r2SCAN predicts that orthorhombic LiN (space group Immm, No. 71) has a shortest N–N distance of 1.26 angstrom and a first-neighbor distance r(Li–N) of 2.04 angstrom.